Calculated properties

Formula; Symmetry; Case; Method; Remark; Result
ZrW2S8; P-3m1; -; rev-vdW-DF2; -; "density 4.272 g/cm³; mean distance to the nearest neighbour 2.218 Å; lattice constant a 7.252 Å; lattice constant c 6.105 Å; mean distance from the Zr site to its 6 nearest neighbours 2.532 Å"
ZrTi2Pt2NiGe3; Imm2; -; GGA-PBEsol; -; energy relative to the Cm order -5.414 meV/atom
Zr4V2Ge5; Ibam; -; r²SCAN+rVV10; doubtful: it includes the strain energy of another functional's geometry; formation energy -0.8 eV per atom
Cs2La2TeSe3; P3m1; +3% biaxial strain in the (11-20) plane; GGA-PBEsol; -; calculated smallest direct gap 1.813 eV
Mo2WVSe5Te3; Pm; at 4.5 GPa; PBEsol+DMFT; -; "largest lasting moment of a d shell in the paramagnet 0.320 μB; largest instantaneous moment of a d shell 1.868 μB; mass enhancement of the quasiparticles 1.148"
Y2Ag2MgGa2; P-1; P-1 order; HSE03+SOC; doubtful: it includes the strain energy of another functional's geometry; energy relative to the C2/m order 33.30 meV/atom
Cu9Zn2; C2/m; -; MACE-MPA-0 (machine-learned potential); -; "shear modulus (Hill average) 41.50 GPa; Young's modulus (Hill average) 111.8 GPa; Poisson's ratio (Hill average) 0.346; longitudinal speed of sound in a polycrystal 4.532 km/s; transverse speed of sound in a polycrystal 2.198 km/s; elastic Debye temperature 318.2 K"
zinc monoselenide; P42/mnm; -1.5% biaxial strain in the (100) plane; Stillinger-Weber (force field); -; "energy relative to the unstrained cell 3.482 meV/atom; mean in-plane stress, positive in tension -1.455 GPa"
CdGe3Se2Te2; R3m; -; GGA-PBEsol; -; formation energy -0.2 eV per atom
TiSn3SSe7; Pm; -2.4% biaxial strain in the (001) plane; LDA; -; density of states within about 0.4 eV of the Fermi level 0.284 states/eV per atom
TaCo6Ti5; Cmmm; at 10 GPa; r²SCAN; doubtful; net magnetic moment 0.5 μB per atom
Pd3Cu2In2; R-3m; +1% biaxial strain in the (0001) plane, other dimensions held; r²SCAN; -; calculated band gap 0.0 eV
NbW4; I4/m; -; PET-OMat-S (machine-learned potential); -; bulk modulus 268 GPa
RuCo2NiPtAl5; Amm2; -; optB88-vdW; -; calculated band gap 0.0 eV
PbSiAs2; I-42d; -; LAK; doubtful: it includes the strain energy of another functional's geometry; formation energy 0.0 eV per atom
Li4SnSiS6; P1; +1.5% uniaxial strain along [100]; GGA-PBEsol; -; volume 21 Å³ per atom
Cd2TiO4; P4322; on the lattice of Zn2TiO4; r²SCAN; -; "mean distance to the nearest neighbour 1.927 Å; mean distance from the Cd site to its first shell of neighbours 2.118 Å"
TbPdC2; Amm2; -; GGA-PBEsol; -; "mean Fermi velocity 0.690 10⁵ m/s; spin polarisation near the Fermi level -88.78 %; largest spin moment on one atom 5.740 μB"
Sn2Cd3STe4; C2/m; -; SevenNet-l3i5 (machine-learned potential); -; bulk modulus 24 GPa
dicesium uranium hexabromide; Fm-3m; -; HSE06; doubtful; "density of states within about 0.2 eV of the Fermi level 0.926 states/eV per atom; spin polarisation near the Fermi level 100 %"
TaMoNiAl; F-43m; +0.75% uniaxial strain along [001]; HSE06; -; density of states within about 0.2 eV of the Fermi level 0.054 states/eV per atom
Fe4NiGa2; R-3m; -; PET-OMat-S (machine-learned potential); -; "shear modulus (Hill average) 64.07 GPa; Young's modulus (Hill average) 167.8 GPa; elastic constant C11 272.5 GPa; elastic constant C12 103.4 GPa; elastic constant C13 73.41 GPa; elastic constant C33 278.9 GPa"
chalcopyrite CdSnP2; I-42d; -; r²SCAN; -; volume 26 Å³ per atom
Hf4TiSSe9; P3m1; -; vdW-DF3-opt1; doubtful: the gap is so narrow that the bands may be crossed or inverted; calculated smallest direct gap 0.059 eV
Nb3MoRu2; P4/mmm; +1% biaxial strain in the (001) plane; LDA; -; calculated band gap 0.0 eV
Mg2CdZnO4; Pm; +1.6% uniaxial strain along [100]; GGA-PBEsol; -; "lowest optical phonon at the zone centre (negative if imaginary) 73.32 cm⁻¹; mean electronic relative permittivity 4.084; long-wavelength refractive index (mean over directions) 2.021"
Co3FeNi4; Cm; -; HISS; -; calculated band gap 0.0 eV
SbAl7As8; Pmm2; -; GFN1-xTB (tight binding); -; lowest optical phonon at the zone centre (negative if imaginary) -49.85 cm⁻¹
YCuSn2S4; P2/m; -; r²SCAN; -; volume 22 Å³ per atom
L12 Pt3Ag; -; -1% uniaxial strain along [110]; PET-OMAD-S (machine-learned potential); -; "energy relative to the unstrained cell 0.909 meV/atom; uniaxial stress, positive in tension -1.982 GPa"
Ti3GeSi5; I4mm; -; GGA-PBEsol; -; volume 14 Å³ per atom
SOI2; P21/m; on the lattice of SOBr2; rev-vdW-DF2; -; hole mass (harmonic mean over directions) 0.435 m_e